Simulation summary

crystal, system, theory, remark, result
polar orthorhombic (Pca21) Hf0.5Zr0.5O2 with Fe on 18.8% of the cation sites and compensating vacancies on 4.69% of the O sites, "stress-free, one quasi-random Hf13Zr13Fe6O61 cell, single domain, axis 1 the long one and 3 along the polarization as counted from fluorite", DFT (PBEsol), "not checked against measurements; the gap is narrow, which makes responses unsure; an electronic state is unsure", piezoelectric constant e33 -1.55 C/m²; piezoelectric constant e31 -1.35 C/m²; piezoelectric constant e32 -1.44 C/m²; piezoelectric constant e15 -0.14 C/m²; piezoelectric constant e24 0.55 C/m²
"(Mg, Hf)-codoped w-Al0.67Sc0.33N with Mg on 2.08% and Hf on 2.08% of cation sites", "cell and ions relaxed to zero stress, one Al30Sc16HfMgN48 SQS cell, single ferroelectric domain", r²SCAN+rVV10, not checked against measurements, "piezoelectric constant e33 2.62 C/m²; piezoelectric constant e31 -0.74 C/m²; piezoelectric constant e15 -0.23 C/m²; piezoelectric constant e31,f of a clamped film -2.51 C/m²"
wurtzite GaN in which Be replaces 2.08% of the cations and O replaces 2.08% of the anions, "cell and ions relaxed to zero stress, one Ga47BeN47O SQS cell, single ferroelectric domain", r²SCAN+rVV10, not checked against measurements, "piezoelectric constant e33 0.82 C/m²; piezoelectric constant e31 -0.38 C/m²; piezoelectric constant e15 -0.27 C/m²; piezoelectric constant e31,f of a clamped film -0.58 C/m²"
wurtzite AlN with B on 8.33% of the cation sites and Y on 8.33% of the cation sites, "stress-free, one quasi-random Al40B4Y4N48 cell, single domain", r2SCAN meta-GGA, not checked against measurements, "piezoelectric constant e33 1.67 C/m²; piezoelectric constant e31 -0.46 C/m²; piezoelectric constant e15 -0.31 C/m²; piezoelectric constant e31,f of a clamped film -1.06 C/m²"
Pca2₁ ZrO2 with an uncompensated oxygen-vacancy concentration of 3.12% of the O sublattice, "(111) film, ε_biaxial = +2%, Zr32O62 per cell, monodomain, long axis ∥ x_1, P (vs. fluorite) along +x_3", r2SCAN meta-GGA, not checked against measurements, piezoelectric constant e33 -1.86 C/m²; piezoelectric constant e31 -2.61 C/m²; piezoelectric constant e32 -2.08 C/m²; piezoelectric constant e15 -0.42 C/m²; piezoelectric constant e24 0.73 C/m²
polar orthorhombic (Pca21) HfO2 with Sc on 6.25% of the cation sites and compensating vacancies on 1.56% of the O sites, "stress-free, one quasi-random Hf30Sc2O63 cell, single domain, axis 1 the long one and 3 along the polarization as counted from fluorite", DFT (PBEsol), not checked against measurements, piezoelectric constant e33 -1.20 C/m²; piezoelectric constant e31 -1.36 C/m²; piezoelectric constant e32 -1.31 C/m²; piezoelectric constant e15 -0.20 C/m²; piezoelectric constant e24 0.65 C/m²
wz-GaN with a cation-site B concentration of 4.17%, "(0001) film, equibiaxial strain +3%, one SQS realization (Ga46B2N48), single polarization domain", DFT (PBEsol), not checked against measurements, "piezoelectric constant e33 1.09 C/m²; piezoelectric constant e31 -0.13 C/m²; piezoelectric constant e15 -0.10 C/m²; piezoelectric constant e31,f of a clamped film -0.40 C/m²"
Pca2₁ ZrO2 with 3.12% La on cation sites and 1.56% F on anion sites, "at zero stress, single quasirandom Zr31LaO63F supercell without domain walls, tensor axes: 1 long axis, 3 along P (P = 0 in fluorite)", DFT (PBEsol), not checked against measurements, piezoelectric constant e33 -1.60 C/m²; piezoelectric constant e31 -1.62 C/m²; piezoelectric constant e32 -1.75 C/m²; piezoelectric constant e15 -0.27 C/m²; piezoelectric constant e24 0.79 C/m²
polar orthorhombic (Pca21) ZrO2 with Lu on 6.25% of the cation sites and compensating vacancies on 1.56% of the O sites, "(001) film at +2% biaxial strain, one quasi-random Zr30Lu2O63 cell, single domain, axis 1 the long one and 3 along the polarization as counted from fluorite", r²SCAN+rVV10, not checked against measurements, piezoelectric constant e33 -2.02 C/m²; piezoelectric constant e31 -2.58 C/m²; piezoelectric constant e32 -1.98 C/m²; piezoelectric constant e15 -0.46 C/m²; piezoelectric constant e24 0.55 C/m²
wz-GaN with a cation-site Y concentration of 41.7%, "cell and ions relaxed to zero stress, one Ga28Y20N48 SQS cell, single ferroelectric domain", DFT-LDA, not checked against measurements, "piezoelectric constant e33 2.14 C/m²; piezoelectric constant e31 -0.69 C/m²; piezoelectric constant e15 -0.38 C/m²; piezoelectric constant e31,f of a clamped film -2.11 C/m²"
polar orthorhombic (Pca21) Hf0.5Zr0.5O2 with Er on 6.25% of the cation sites and compensating vacancies on 1.56% of the O sites, "(001) film at 0% biaxial strain, one quasi-random Hf15Zr15Er2O63 cell, single domain, axis 1 the long one and 3 along the polarization as counted from fluorite", DFT-LDA, not checked against measurements, piezoelectric constant e33 -1.49 C/m²; piezoelectric constant e31 -0.89 C/m²; piezoelectric constant e32 -1.44 C/m²; piezoelectric constant e15 -0.10 C/m²; piezoelectric constant e24 0.72 C/m²
polar orthorhombic (Pca21) Hf0.5Zr0.5O2 with uncompensated vacancies on 3.12% of the O sites, "(111) film at -2% biaxial strain, one quasi-random Hf16Zr16O62 cell, single domain, axis 1 the long one and 3 along the polarization as counted from fluorite", DFT (PBEsol), not checked against measurements, piezoelectric constant e33 -2.27 C/m²; piezoelectric constant e31 -1.10 C/m²; piezoelectric constant e32 -1.63 C/m²; piezoelectric constant e15 -0.16 C/m²; piezoelectric constant e24 0.75 C/m²
polar orthorhombic (Pca21) ZrO2 with Sr on 3.12% of the cation sites and compensating vacancies on 1.56% of the O sites, "(111) film with εxx = εyy = 0% in the film plane, one quasirandom Zr31SrO63 supercell, monodomain, index 1 for the long axis, index 3 for the polarization direction relative to fluorite", r2SCAN meta-GGA, not checked against measurements, piezoelectric constant e33 -1.40 C/m²; piezoelectric constant e31 -1.74 C/m²; piezoelectric constant e32 -1.94 C/m²; piezoelectric constant e15 -0.30 C/m²; piezoelectric constant e24 0.65 C/m²
polar orthorhombic (Pca21) HfO2 with Sb on 18.8% of the cation sites and compensating vacancies on 4.69% of the O sites, "at zero stress, single quasirandom Hf26Sb6O61 supercell without domain walls, tensor axes: 1 long axis, 3 along P (P = 0 in fluorite)", DFT-LDA, not checked against measurements, piezoelectric constant e33 -1.08 C/m²; piezoelectric constant e31 -1.43 C/m²; piezoelectric constant e32 -1.25 C/m²; piezoelectric constant e15 -0.36 C/m²; piezoelectric constant e24 0.47 C/m²
wurtzite AlN with B on 4.17% of the cation sites and La on 4.17% of the cation sites, "stress-free, one quasi-random Al44B2La2N48 cell, single domain", r²SCAN+rVV10, not checked against measurements, "piezoelectric constant e33 1.57 C/m²; piezoelectric constant e31 -0.55 C/m²; piezoelectric constant e15 -0.39 C/m²; piezoelectric constant e31,f of a clamped film -1.03 C/m²"
wurtzite-type AlN, "film orientation (0001), biaxial strain +2%, domain state: single", DFT-LDA, not checked against measurements, "piezoelectric constant e33 2.07 C/m²; piezoelectric constant e31 -0.56 C/m²; piezoelectric constant e15 -0.23 C/m²; piezoelectric constant e31,f of a clamped film -1.31 C/m²"